Simulation summary

* α-cristobalite SiO2(101) with 4.9 single silanols per nm², reaction Ge-O-H* + Sn(NMe2)4 → Ge-O-Sn(NMe2)3* + HNMe2 (next cycle's ligand exchange; following O-H* + GeCl4 → O-GeCl3* + HCl and then O-GeCl3* + H2O → O-GeCl2(OH)* + HCl and then O-GeCl2(OH)* + H2O → O-GeCl(OH)2* + HCl and then O-GeCl(OH)2* + H2O → O-Ge(OH)3* + HCl; the grafted Ge is bonded to one O of the surface), 1.63 nm² cell: RPBE//r²SCAN+rVV10 (remark: r2SCAN+rVV10 missed its lab check on barriers; a lower path may exist) activation energy E$_a$ measured from the adsorbed state 0.47 eV, energy of the activated complex with the isolated reactants taken as zero 0.50 eV, transition-state energy relative to the adsorbed products 0.63 eV, overall ΔE‡ including the desorption step (greatest rise from any state to any that follows it) 0.50 eV
* defective α-AlF$_3$(01$\bar{1}$2) surface with one AlF$_3$ added as an ad-unit, ligand transfer F* + SnCl4 → Cl* + SnFCl3, which hands Cl to the added Al atom (originally bonded to 5 F), lateral cell area of 1.92 nm²: RPBE//r²SCAN+rVV10 (remark: r2SCAN+rVV10 missed its lab check on barriers; a lower path may exist) E$_a$ from the adsorbed state 0.91 eV, relative energy of the transition state, with the separated reactants as zero 1.08 eV, E$_{TS}$ − E$_{products}$(ads) 1.04 eV, E$_a$,overall (largest rise from any state to a later one, incl. desorption) 1.08 eV
* H/Ge(001)-(2×1), reaction Si2H6(g) + H* → Si2H5* + H2(g) (exchange with a surface group; the molecule's Si atom gives one of its own H atoms to the leaving group, and takes the surface's) at a surface Ge atom, 2.56 nm² slab cell: ωB97M-V//r²SCAN+rVV10 (remark: not checked against measurements) E$_a$ from the adsorbed state 2.34 eV, ΔE‡ measured from the infinitely separated reactants 1.84 eV, barrier for the back reaction of the adsorbed products 2.36 eV, E$_a$,overall incl. desorption (largest energy increase from any state to a later one) 2.34 eV
* Si$_{0.5}$Ge$_{0.5}$(100)-(2×1) surface, each dimer atom capped by one F, etch step F2(g) → F (on a further Ge) + F (on its neighbour Si and the site's own Ge), with the surface's Si-Ge (the named bond) parted (the first reaction of F2 near the Ge-Si back bond of (*Si)2(*SiF)GeF), near the site: one Si atom starts bonded to Si at 2.35, Ge at 2.39, Ge at 2.40, Ge at 2.40 Å, 1.22 nm² cell: RPBE//r²SCAN+rVV10 (remark: r2SCAN+rVV10 missed its lab check on barriers; another bond may react more easily; one random arrangement of the alloy) E$_a$ from the adsorbed state 0.09 eV, relative energy of the transition state, with the separated reactants as zero 0.27 eV, reverse activation barrier, E$_a$,rev 4.43 eV, maximum energy climb along the reaction path, from any state to a later one 0.27 eV
* H/Si(111) at a coverage of one H on every top-layer Si atom, etch step (*Si)3Si(OCH3) + HCl(g) → (*Si)2SiCl(OCH3) + *SiH (HCl breaking the Si-Si back bond), periodic slab with a lateral area of 1.15 nm²: HSE06-D3(BJ)//r²SCAN+rVV10 with a CCSD(T) cluster correction (remark: r2SCAN+rVV10 missed its lab check on barriers) E$_a$ (from the adsorbed state) 2.09 eV, transition-state energy minus the sum of the isolated reactant energies 1.80 eV, reverse activation barrier 1.86 eV
* hydroxylated bixbyite Y$_2$O$_3$(111) with 3.1×10¹⁴ cm⁻² bridging OH groups, reaction O-H* + WF6 → O-WF5* + HF (first ligand exchange), 1.94 nm² slab cell: RPBE//r²SCAN+rVV10 (remark: r2SCAN+rVV10 missed its lab check on barriers; a higher saddle may lie on the way; a more strongly bound state lies off this path; other bonds change too) E$_a$ from the adsorbed state 1.61 eV
* pristine GaP(110) surface, etch step CHF3(g) → CHF2 (on 1 P) + F (on 1 Ga) (CHF3 breaking its C-F bond), lateral cell area of 1.25 nm²: rev-vdW-DF2//r²SCAN+rVV10 (remark: not checked against measurements) E$_a$ from the adsorbed state 1.21 eV, relative energy of the transition state, with the separated reactants as zero 0.98 eV, reverse activation barrier, E$_a$,rev 1.88 eV, maximum energy climb along the reaction path, from any state to a later one 1.21 eV
* clean GaAs(111)A-(2×2) surface, reaction PH2C(CH3)3(g) → PHC(CH3)3* + H* (dissociative adsorption; PHC(CH3)3 goes to the Ga atom and H to the As atom) at two bonded surface atoms (bare Ga and bare As), 1.66 nm² slab cell: RPBE//r²SCAN+rVV10 (remark: r2SCAN+rVV10 missed its lab check on barriers) E$_a$ from the adsorbed state 1.40 eV, ΔE‡ measured from the infinitely separated reactants 1.32 eV, barrier for the reverse reaction 0.87 eV
* α-Al$_2$O$_3$(0001) after chlorination, bearing 5.1 terminal Cl and 5.1 bridging OH per nm², reaction O-H* + AlMe2(OiPr) → O-AlMe(OiPr)* + CH4 (first ligand exchange), 1.37 nm² slab cell: r²SCAN+rVV10 (remark: this method missed its lab check on barriers) E$_a$ from the adsorbed state 1.21 eV, ΔE‡ measured from the infinitely separated reactants -0.18 eV, barrier for the back reaction of the adsorbed products 2.26 eV, E$_a$,overall incl. desorption (largest energy increase from any state to a later one) 1.21 eV
* fivefold site on the (01$\bar{1}$2) surface of GaF$_3$, ligand transfer F* + SiCl4 → Cl* + SiFCl3, which hands Cl to a top Ga atom (originally bonded to 5 F; already with 1 Cl in place of as many F), lateral cell area of 2.01 nm²: ωB97M-V//r²SCAN+rVV10 (remark: r2SCAN+rVV10 missed its lab check on barriers; a higher saddle may lie on the way; other bonds change too; the saddle covers only a later part of the step) activation energy referenced to the starting configuration of the path 0.00 eV, relative energy of the transition state, with the separated reactants as zero -0.76 eV
* H-covered GaN(0001)-2×2 with N adatoms, reaction Ga(CH3)3(g) + H* → Ga(CH3)2* + CH4(g) (exchange with a surface group; the molecule's C atom bonds to the surface group's H atom, and the rest of the molecule stays on the surface) at a surface N adatom, 1.05 nm² cell: r²SCAN+rVV10 (remark: not checked against measurements; a lower path may exist) E$_a$ from the adsorbed state 1.11 eV, E$_a$,overall incl. desorption (largest energy increase from any state to a later one) 1.11 eV
* hydroxylated wz-ZnO(10$\bar{1}$0) surface bearing 3.0 terminal and 3.0 bridging OH plus 3.0 H$_2$O per nm², reaction O-H* + AlCl3 → O-AlCl2* + HCl (first ligand exchange), 1.34 nm² slab cell: HSE06-D3(BJ)//r²SCAN+rVV10 (remark: r2SCAN+rVV10 missed its lab check on barriers; other bonds change too) transition-state energy relative to an intermediate 0.91 eV, ΔE‡ measured from the infinitely separated reactants -2.13 eV, E$_b$,rev from an intermediate state 0.90 eV, E$_a$,overall incl. desorption (largest energy increase from any state to a later one) 1.16 eV
* β-Si3N4(0001) with 6.0 Si-H and 6.0 NH per nm², etch step (*N)2(*NH)SiH + HF(g) + NH3(g) → (*N)(*NH)SiHF + *NH + NH3(g) (HF breaking the Si-N back bond (to *N), with NH3 as the proton's relay), 1.50 nm² cell: rev-vdW-DF2//r²SCAN+rVV10 (remark: r2SCAN+rVV10 missed its lab check on barriers) E$_a$ (from the adsorbed state) 1.06 eV, transition-state energy minus the sum of the isolated reactant energies -0.05 eV, transition-state energy relative to the adsorbed products 0.18 eV
* otherwise H-capped (11$\bar{2}$0) surface of the 4H polytype of SiC, reaction AlCl3(g) → AlCl2* + Cl* (dissociative adsorption; AlCl2 goes to the C atom and Cl to the Si atom) at two bonded surface atoms (bare Si and bare C), periodic cell with a 1.07 nm² cross section: RPBE//r²SCAN+rVV10 (remark: r2SCAN+rVV10 missed its lab check on barriers; a higher saddle may lie on the way; the saddle covers only a later part of the step) forward energy barrier from the beginning of the minimum-energy path 0.00 eV, energy of the activated complex with the isolated reactants taken as zero -1.56 eV
* diamond(001)-2×1 with H on all other surface sites, reaction C2H4(g) → C2H4* (addition to dangling bonds; one C atom bonds to each site) at the two atoms of one dimer (bare C and bare C), 1.01 nm² slab cell: HSE06-D3(BJ)//r²SCAN+rVV10 (remark: r2SCAN+rVV10 missed its lab check on barriers) E$_a$ from the adsorbed state 1.65 eV, ΔE‡ measured from the infinitely separated reactants 1.42 eV, barrier for the reverse reaction 4.82 eV, overall barrier height, largest energy difference between any state and a later, higher one 1.65 eV
* TiN(111), with a full layer of NH in the places of the next N, reaction N-H* + Ta(NMe2)5 → N-Ta(NMe2)4* + HNMe2 (first ligand exchange), 0.93 nm² slab cell: r²SCAN+rVV10 (remark: this method missed its lab check on barriers; crowded by its periodic images; the path was followed in a higher electronic state) E$_a$ from the adsorbed state 1.94 eV, ΔE‡ measured from the infinitely separated reactants 0.99 eV, E$_b$,rev from an intermediate state 0.18 eV
* hydroxylated monoclinic HfO$_2$ ($\bar{1}$11) with terminal OH, bridging OH and H$_2$O densities of 2.3, 2.3 and 2.3 nm⁻² respectively, reaction O-H* + InMe3 → O-InMe2* + CH4 (first ligand exchange), 1.31 nm² slab cell: rev-vdW-DF2//r²SCAN+rVV10 (remark: r2SCAN+rVV10 missed its lab check on barriers; other bonds change too) E$_a$ from the adsorbed state 0.55 eV, E$_a$,overall incl. desorption (largest energy increase from any state to a later one) 0.55 eV
* InN(0001) surface with spectator H adatoms away from the reaction site, reaction NH3(g) + C2H5* → NH2* + C2H6(g) (exchange with a surface group; the molecule's H atom bonds to the surface group's C atom, and the rest of the molecule stays on the surface) at a surface In atom, 0.75 ML H coverage, H on an adjacent In, 1.30 nm² surface cell: ωB97M-V//r²SCAN+rVV10 (remark: not checked against measurements) E$_a$ from the adsorbed state 1.66 eV, ΔE‡ measured from the infinitely separated reactants 0.01 eV, barrier for the back reaction of the adsorbed products 0.64 eV
* a-GeSe$_2$, reaction Se-Se + HCl → Se-Cl + H-Se of one molecule with one Se-Se bond, at one 2.34 Å bond picked for a low transition state and for a low product, with the attacked Se bonded to 1 Se and 1 Ge, and the leaving Se to 1 Se and 1 Ge at an angle of 101° to the bond: rev-vdW-DF2 on r²SCAN+rVV10 geometries (remark: barely checked against measurements; a learned potential made the glass; other bonds change too; probably about 0.2 eV too low, to judge by coupled cluster on molecules; the highest of 2 saddles; the attacked bond doesn't fully break) E$_a$ (from the molecule's lowest state next to the bond) 1.29 eV
* a-La$_2$O$_3$, reaction La-O + H2O → La-OH + H-O of one molecule with one La-O bond, bond with the minimum transition-state energy among those sampled: rev-vdW-DF2 on r²SCAN+rVV10 geometries (remark: barely checked against measurements; a learned potential made the glass; probably about 0.2 eV too low, to judge by coupled cluster on molecules; the search is unsure in glasses with a metal; the molecule may have easier ways to react; the attacked bond doesn't fully break) E$_a$ (from the molecule's lowest state next to the bond) 0.04 eV
* clean Ru(0001), reaction Ru(EtCp)2 → Ru(EtCp)* + EtCp* (dissociative adsorption), 1.01 nm² slab cell: r²SCAN+rVV10 (remark: this method missed its lab check on barriers; a higher saddle may lie on the way; crowded by its periodic images; the saddle covers only a later part of the step) transition-state energy relative to an intermediate 0.44 eV, ΔE‡ measured from the infinitely separated reactants -2.13 eV, overall barrier height, largest energy difference between any state and a later, higher one 0.44 eV
* fivefold site on the (100) surface of ScF$_3$, ligand transfer F* + AlCl2(CH3) → Cl* + AlFCl(CH3), which hands Cl to a top Sc atom (originally bonded to 5 F), lateral cell area of 1.62 nm²: RPBE//r²SCAN+rVV10 (remark: r2SCAN+rVV10 missed its lab check on barriers; no saddle was found) E$_a$ from the adsorbed state 1.36 eV
* clean InAs(110), etch step *In + *AsH2 + HF(g) → *In-F + AsH3(g) (HF turning AsH2 into AsH3; once the site has reacted with 2 HF), periodic slab with a lateral area of 1.57 nm²: HSE06-D3(BJ)//r²SCAN+rVV10 (remark: not checked against measurements; a higher saddle may lie on the way; the saddle covers only a later part of the step) E$_a$ (from the adsorbed state) 0.39 eV, transition-state energy minus the sum of the isolated reactant energies -0.23 eV, effective activation energy E$_a$,eff (largest rise from any state to any subsequent state, desorption included) 1.48 eV
* bare Cu(110), etch step CHF3(g) → CHF2 (on 2 Cu) + F (on 2 Cu) (CHF3 breaking its C-F bond), 1.08 nm² cell: rev-vdW-DF2//r²SCAN+rVV10 (remark: not checked against measurements) E$_a$ from the adsorbed state 1.39 eV, relative energy of the transition state, with the separated reactants as zero 1.27 eV, reverse activation barrier, E$_a$,rev 1.53 eV, maximum energy climb along the reaction path, from any state to a later one 1.39 eV